First-principles data

* LaNiP [P63/mmc], element: Ni: r2SCAN, with a core hole mean Ni 2p3/2 binding energy with a core hole 852.46 eV, range of the Ni 2p3/2 binding energies over the sites 0.00 eV